{"formula": "iridium silicide Ir2Si", "sg": "Pnma, orthorhombic", "xc": "MS0", "density of states N(E) averaged over approximately E_F ± 0.4 eV [states/eV per atom]": 0.462}
{"formula": "Cr3CN", "sg": "Cmcm, orthorhombic", "xc": "PBEsol", "density of states N(E) averaged over approximately E_F ± 0.4 eV [states/eV per atom]": 0.856}
{"formula": "Pb5S2SeTe2", "sg": "C2/m", "xc": "HSE06", "calculated bandgap [eV]": 0.9}
{"formula": "inverse trirutile Cr2WO6", "sg": "P42/mnm", "case": "(100) surface, 6.8 Å film", "xc": "PBEsol", "remark": "not the ground state", "surface formation energy [J/m²]": 1.3}
{"formula": "MoW7N8", "sg": "Imm2", "xc": "PBEsol", "V/N [Å³/atom]": 10}
{"formula": "Zr2Ta2WC5", "sg": "C2/m", "case": "(100) surface, 13.8 Å film", "xc": "PBEsol", "density of states N(E) averaged over approximately E_F ± 0.2 eV [states/eV per atom]": 0.316}
{"formula": "Zr2Pt2AlBi", "sg": "I-42d", "case": "(110) surface, 6.7 Å film", "xc": "HSE06", "calculated bandgap [eV]": 0.0}
{"formula": "intermetallic La2Ir5Ni5", "sg": "Pmmm, orthorhombic", "xc": "HSE06", "density of states N(E) averaged over approximately E_F ± 0.4 eV [states/eV per atom]": 0.559}
{"formula": "clinopyroxene MgGeO3", "case": "Mg-site Ag (site 1 of 2), 1/8 substitution", "xc": "r2SCAN", "total spin magnetic moment of the cell [Bohr magnetons]": 1, "maximum site-projected spin moment [Bohr magnetons]": 0.512}
{"formula": "thallium zirconium selenide Tl4ZrSe4", "sg": "C2/m, monoclinic", "case": "isolated sheet, 1-layer-thick film", "xc": "rev-vdW-DF2", "calculated bandgap [eV]": 1.2}
{"formula": "ZnCd3As4O14", "sg": "P1", "xc": "r2SCAN", "remark": "doubtful: the cell and its end members may not have kept one structure", "mixing enthalpy with respect to P-1 Zn2As2O7 and P-1 Cd2As2O7 [meV/atom]": 0.532}
{"formula": "intermetallic Mn5Ga6(001) slab", "sg": "Immm, orthorhombic", "case": "11.8 Å thin film", "xc": "r2SCAN", "work function φ [eV]": 4.4}
{"formula": "intermetallic Sc5Ga2Sn", "sg": "Fmmm, orthorhombic", "case": "neutral antisite Sc on the Ga sublattice, 32-atom simulation cell, with respect to the elemental phases", "xc": "r2SCAN+SOC", "ΔE_f [eV]": 3.1}
{"formula": "wurtzite ZnTe", "case": "Zn-site Hg, 1/18 substitution", "xc": "r2SCAN+SOC", "remark": "doubtful: it includes the strain energy of another functional's geometry", "energy of substitution [eV]": 0.7}
{"formula": "intermetallic Y5PdCu4(101) slab", "sg": "P4/mmm, tetragonal", "case": "10.1 Å thin film", "xc": "r2SCAN+D3(BJ)", "surface formation energy [J/m²]": 1.7}
{"formula": "ZrTaC2", "sg": "P4/nmm", "case": "(001) surface, 9.1 Å film", "xc": "HSE06", "density of states N(E) averaged over approximately E_F ± 0.2 eV [states/eV per atom]": 0.230}